First-principles data

r2SCAN meta-GGA predicts that Ir2Co3 in P2/c has an average QTAIM atomic volume of Co of 10.3 Å3 and an average QTAIM atomic volume of Ir of 15.8 Å3.
r2SCAN meta-GGA gives IrErSi in Pnma an average QTAIM atomic volume of Er of 14.4 Å3, an average QTAIM atomic volume of Ir of 23.5 Å3 and an average QTAIM atomic volume of Si of 14.4 Å3.
r2SCAN+rVV10 gives CoLa4Cl5 in C2/m an average QTAIM atomic volume of La of 24.2 Å3, an average QTAIM atomic volume of Co of 27.9 Å3 and an average QTAIM atomic volume of Cl of 26.5 Å3.
r2SCAN meta-GGA gives Sr3Ni4P4 in Immm an average QTAIM atomic volume of Sr of 16.9 Å3, an average QTAIM atomic volume of Ni of 14.6 Å3 and an average QTAIM atomic volume of P of 20.9 Å3.
r2SCAN meta-GGA predicts that Nb6PtSn in Pm-3 has an average QTAIM atomic volume of Nb of 16.3 Å3, an average QTAIM atomic volume of Pt of 23.4 Å3 and an average QTAIM atomic volume of Sn of 21.9 Å3.
r2SCAN meta-GGA predicts that SnAg3 in Pm-3m has an average QTAIM atomic volume of Ag of 18.3 Å3 and an average QTAIM atomic volume of Sn of 20.7 Å3.
r2SCAN meta-GGA gives PbK2P4O12 in I-4 an average QTAIM atomic volume of K of 19.7 Å3, an average QTAIM atomic volume of Pb of 20.3 Å3, an average QTAIM atomic volume of P of 2.9 Å3 and an average QTAIM atomic volume of O of 16.5 Å3.
r2SCAN meta-GGA gives Mn8Ta3Sc in Cm an average QTAIM atomic volume of Sc of 10.5 Å3, an average QTAIM atomic volume of Ta of 17.5 Å3 and an average QTAIM atomic volume of Mn of 14.2 Å3.
r2SCAN+rVV10 predicts that Gd2TeSe2 in Immm has an average QTAIM atomic volume of Gd of 17.9 Å3, an average QTAIM atomic volume of Te of 51.1 Å3 and an average QTAIM atomic volume of Se of 37.6 Å3.
r2SCAN meta-GGA predicts that Co25Ba6S27 in P-1 has an average QTAIM atomic volume of Ba of 25.2 Å3, an average QTAIM atomic volume of Co of 11.8 Å3 and an average QTAIM atomic volume of S of 22.5 Å3.
r2SCAN+rVV10 predicts that TaTi3Te8 in R-3m has an average QTAIM atomic volume of Ti of 10.9 Å3, an average QTAIM atomic volume of Ta of 15.8 Å3 and an average QTAIM atomic volume of Te of 36.1 Å3.
r2SCAN+U predicts that WCoPb2O6 in C2/m has an average QTAIM atomic volume of Pb of 19.0 Å3, an average QTAIM atomic volume of Co of 8.9 Å3, an average QTAIM atomic volume of W of 8.4 Å3 and an average QTAIM atomic volume of O of 12.1 Å3.
r2SCAN meta-GGA gives MgCa3Sr12 in P4/mmm an average QTAIM atomic volume of Sr of 42.3 Å3, an average QTAIM atomic volume of Ca of 79.5 Å3 and an average QTAIM atomic volume of Mg of 75.1 Å3.
r2SCAN+rVV10 predicts that RhBa2SbN in P4/mmm has an average QTAIM atomic volume of Ba of 26.6 Å3, an average QTAIM atomic volume of Rh of 25.8 Å3, an average QTAIM atomic volume of Sb of 42.3 Å3 and an average QTAIM atomic volume of N of 14.1 Å3.
r2SCAN meta-GGA predicts that AuPdRhZr in Pmmm has an average QTAIM atomic volume of Zr of 12.3 Å3, an average QTAIM atomic volume of Rh of 17.2 Å3, an average QTAIM atomic volume of Pd of 16.6 Å3 and an average QTAIM atomic volume of Au of 19.0 Å3.
r2SCAN meta-GGA gives CrY4OS6 in Pmn21 an average QTAIM atomic volume of Y of 14.0 Å3, an average QTAIM atomic volume of Cr of 11.1 Å3, an average QTAIM atomic volume of O of 13.4 Å3 and an average QTAIM atomic volume of S of 25.4 Å3.
r2SCAN+rVV10 gives MgSrCl4 in I41/a an average QTAIM atomic volume of Sr of 18.3 Å3, an average QTAIM atomic volume of Mg of 6.0 Å3 and an average QTAIM atomic volume of Cl of 32.3 Å3.
r2SCAN meta-GGA predicts that Sr2Ag4ZnGa3 in P-4m2 has an average QTAIM atomic volume of Sr of 19.8 Å3, an average QTAIM atomic volume of Ag of 24.5 Å3, an average QTAIM atomic volume of Zn of 18.5 Å3 and an average QTAIM atomic volume of Ga of 20.7 Å3.
r2SCAN meta-GGA predicts that Al2Cu3Mg in P4/mmm has an average QTAIM atomic volume of Mg of 5.7 Å3, an average QTAIM atomic volume of Cu of 19.9 Å3 and an average QTAIM atomic volume of Al of 8.1 Å3.
r2SCAN meta-GGA gives CsSbPoO6 in Imma an average QTAIM atomic volume of Cs of 35.5 Å3, an average QTAIM atomic volume of Sb of 8.8 Å3, an average QTAIM atomic volume of Po of 11.8 Å3 and an average QTAIM atomic volume of O of 14.8 Å3.
r2SCAN meta-GGA predicts that SnZr2Mg in I4/mmm has an average QTAIM atomic volume of Mg of 6.5 Å3, an average QTAIM atomic volume of Zr of 22.1 Å3 and an average QTAIM atomic volume of Sn of 34.6 Å3.
r2SCAN+rVV10 gives C6H12CaN4O9S2 in P-1 an average QTAIM atomic volume of Ca of 12.0 Å3, an average QTAIM atomic volume of C of 9.9 Å3, an average QTAIM atomic volume of O of 17.2 Å3, an average QTAIM atomic volume of N of 13.2 Å3, an average QTAIM atomic volume of H of 3.2 Å3 and an average QTAIM atomic volume of S of 5.0 Å3.
r2SCAN meta-GGA predicts that CuRh2La2 in C2/c has an average QTAIM atomic volume of La of 21.9 Å3, an average QTAIM atomic volume of Rh of 22.3 Å3 and an average QTAIM atomic volume of Cu of 18.0 Å3.
r2SCAN+rVV10 predicts that BaCu3Te3 in P63/m has an average QTAIM atomic volume of Ba of 25.1 Å3, an average QTAIM atomic volume of Cu of 15.8 Å3 and an average QTAIM atomic volume of Te of 36.3 Å3.
r2SCAN meta-GGA gives Yb3Ag2Al7 in R-3m an average QTAIM atomic volume of Yb of 17.2 Å3, an average QTAIM atomic volume of Ag of 24.7 Å3 and an average QTAIM atomic volume of Al of 18.8 Å3.
r2SCAN meta-GGA gives Ni9Sc2Y in R-3m an average QTAIM atomic volume of Y of 13.9 Å3, an average QTAIM atomic volume of Sc of 10.7 Å3 and an average QTAIM atomic volume of Ni of 13.8 Å3.
r2SCAN+U gives Sn2Co3Ni3Li4O16 in Cm an average QTAIM atomic volume of Li of 2.8 Å3, an average QTAIM atomic volume of Ni of 7.3 Å3, an average QTAIM atomic volume of Co of 7.1 Å3, an average QTAIM atomic volume of Sn of 10.1 Å3 and an average QTAIM atomic volume of O of 12.1 Å3.
r2SCAN meta-GGA predicts that Pd6Ba2SiP in R-3m has an average QTAIM atomic volume of Ba of 25.3 Å3, an average QTAIM atomic volume of Pd of 20.8 Å3, an average QTAIM atomic volume of Si of 14.1 Å3 and an average QTAIM atomic volume of P of 15.9 Å3.
r2SCAN meta-GGA predicts that MnTeS in F-43m has an average QTAIM atomic volume of Mn of 10.6 Å3, an average QTAIM atomic volume of Te of 32.6 Å3 and an average QTAIM atomic volume of S of 26.3 Å3.
r2SCAN+rVV10 predicts that SnZn2BaCl8 in P-3 has an average QTAIM atomic volume of Ba of 29.3 Å3, an average QTAIM atomic volume of Zn of 12.2 Å3, an average QTAIM atomic volume of Sn of 23.1 Å3 and an average QTAIM atomic volume of Cl of 30.2 Å3.
r2SCAN meta-GGA predicts that CuPd15Fe4 in P4/mmm has an average QTAIM atomic volume of Fe of 10.7 Å3, an average QTAIM atomic volume of Pd of 15.5 Å3 and an average QTAIM atomic volume of Cu of 11.5 Å3.
r2SCAN meta-GGA gives InZr in I41/amd an average QTAIM atomic volume of Zr of 18.4 Å3 and an average QTAIM atomic volume of In of 26.5 Å3.